formula	symmetry	theory	volume [Å^3/atom]
HfTiN2	R-3m, no. 166	DFT (r2SCAN)	10.6